DFT results

Si2BAs (P-42c, No. 112) by HSE06 with spin-orbit coupling => HSE06 energy gap without minus with spin-orbit interaction 0.00 eV